{"formula": "AsGeSe", "sg": "Pnna, orthorhombic", "case": "interstitial boron atom (B(i)), best-case growth conditions for incorporation, μ_B = -0.22 eV with the elemental standard state as zero", "xc": "r²SCAN+rVV10 with HSE06 band edges", "remark": "a lower state may be missing; not checked against measurements", "formation energy with Fermi level at valence band top (charge 0) [eV]": 2.37, "formation energy with Fermi level at valence band top (charge -2) [eV]": 5.68, "formation energy with Fermi level at valence band top (charge -3) [eV]": 7.67}
{"formula": "normal spinel Al2MgO4", "case": "substitutional antimony impurity at the magnesium site (SbMg), growth conditions chosen to minimise the dopant's formation energy, chemical potentials of 0 eV (Sb) and -3.83 eV (Mg) referenced to the elements", "xc": "r²SCAN with HSE06 band edges", "remark": "not checked against measurements", "formation energy with Fermi level at valence band top (charge +2) [eV]": -3.41, "formation energy with Fermi level at valence band top (charge +1) [eV]": -0.62, "formation energy with Fermi level at valence band top (charge 0) [eV]": 4.91, "formation energy with Fermi level at valence band top (charge -1) [eV]": 11.27, "formation energy with Fermi level in mid gap [eV]": 2.97}
{"formula": "gamma-InSe", "case": "interstitial carbon atom (C(i)), chemical potentials referenced to the elemental phases", "xc": "DFT-HSE06", "remark": "a lower state may be missing; not checked against measurements", "formation energy with Fermi level at valence band top (charge +1) [eV]": 4.83, "formation energy with Fermi level at valence band top (charge -1) [eV]": 5.48}
{"formula": "B-Nb2O5", "sg": "C2/c, monoclinic", "case": "substitutional bromine impurity at the oxygen site (BrO), occupying the 4e lattice site, which has 2 niobium nearest neighbours at 1.93 Å on average, grown to best favour this defect, with bromine and oxygen chemical potentials of -1.08 eV and -3.19 eV measured from their elemental values", "xc": "r²SCAN with HSE06 band edges", "remark": "not checked against measurements", "formation energy with Fermi level at valence band top (charge +3) [eV]": -3.56, "formation energy with Fermi level at valence band top (charge +2) [eV]": -2.31, "formation energy with Fermi level at valence band top (charge +1) [eV]": -1.39, "formation energy with Fermi level in mid gap [eV]": 0.64}
{"formula": "tetragonal PbTiO3", "sg": "P4mm", "case": "interstitial Pt, in the growth that favours it most, with chemical potentials relative to the elements of 0 eV for Pt", "xc": "r²SCAN with HSE06 band edges", "remark": "a lower state may be missing; not checked against measurements", "formation energy with Fermi level at valence band top (charge +2) [eV]": -0.29, "formation energy with Fermi level in mid gap [eV]": 2.77}
{"formula": "zinc-blende CdS", "case": "substitutional rhenium impurity at the cadmium site (ReCd), μ_Re = 0 eV and μ_Cd = 0 eV, referenced to the elements", "xc": "r²SCAN with HSE06 band edges + a hydrogenic model with r²SCAN's band mass", "remark": "not checked against measurements", "formation energy with Fermi level at valence band top (charge 0) [eV]": 4.22}
{"formula": "Ge4S3Se", "sg": "P-1, triclinic", "case": "substitutional boron impurity at the germanium site (BGe), ordered-alloy host, defect on the 2i Wyckoff position with 2 S and 1 Se neighbours (mean distance 2.47 Å), growth extreme that favours the defect, μ_B − μ_B(elemental) = -0.38 eV, μ_Ge − μ_Ge(elemental) = 0 eV", "xc": "r²SCAN+rVV10 with HSE06 band edges", "remark": "a lower state may be missing; not checked against measurements", "formation energy with Fermi level at valence band top (charge +1) [eV]": 0.65, "formation energy with Fermi level at valence band top (charge -1) [eV]": 2.77, "formation energy with Fermi level in mid gap [eV]": 1.46}
{"formula": "cubic O3Sc2", "sg": "Ia-3, cubic", "case": "substitutional silicon impurity at the oxygen site (SiO), growth conditions chosen to minimise the dopant's formation energy, chemical potentials of 0 eV (Si) and -5.27 eV (O) referenced to the elements", "xc": "r²SCAN with HSE06 band edges", "remark": "not checked against measurements", "formation energy with Fermi level at valence band top (charge +3) [eV]": -6.37, "formation energy with Fermi level at valence band top (charge +2) [eV]": -2.65, "formation energy with Fermi level at valence band top (charge +1) [eV]": 1.18, "formation energy with Fermi level at valence band top (charge 0) [eV]": 4.61, "formation energy with Fermi level at valence band top (charge -1) [eV]": 9.25, "formation energy with Fermi level at valence band top (charge -2) [eV]": 14.10}
{"formula": "rhombohedral MoS2", "case": "substitutional palladium impurity at the molybdenum site (PdMo), growth conditions chosen to minimise the dopant's formation energy, chemical potentials of -0.85 eV (Pd) and -2.79 eV (Mo) referenced to the elements", "xc": "r²SCAN+rVV10 with HSE06 band edges", "remark": "an unsure finite-size correction; not checked against measurements", "formation energy with Fermi level at valence band top (charge -3) [eV]": 6.87, "formation energy with Fermi level at valence band top (charge -4) [eV]": 8.83}
{"formula": "Al3As4In", "sg": "P-43m, cubic", "case": "interstitial palladium atom (Pd(i)), ordered phase of the alloy, optimal growth conditions for incorporation, Pd chemical potential -0.75 eV relative to its elemental reference", "xc": "r²SCAN with HSE06 band edges", "remark": "a lower state may be missing; not converged with the cell's size; the defect may not keep this charge in a larger cell; not checked against measurements", "formation energy with Fermi level at valence band top (charge +2) [eV]": 1.52}
{"formula": "HfO4Zr", "sg": "P-1, triclinic", "case": "substitutional barium impurity at the hafnium site (BaHf), ordered phase of the alloy, optimal growth conditions for incorporation, chemical potentials of -5.74 eV (Ba) and -9.21 eV (Hf) relative to their elemental references", "xc": "r²SCAN with HSE06 band edges + a polaron self-interaction correction", "remark": "not converged with the cell's size; not checked against measurements", "formation energy with Fermi level at valence band top (charge -1) [eV]": 7.00}
{"formula": "S3SeZn4", "sg": "P-43m, cubic", "case": "substitutional phosphorus impurity at the sulfur site (PS), ordered phase of the alloy, optimal growth conditions for incorporation, chemical potentials of -0.4 eV (P) and -1.77 eV (S) relative to their elemental references", "xc": "r²SCAN with HSE06 band edges", "remark": "not checked against measurements", "formation energy with Fermi level at valence band top (charge +2) [eV]": 1.09, "formation energy with Fermi level at valence band top (charge -1) [eV]": 2.06, "formation energy with Fermi level in mid gap [eV]": 0.54}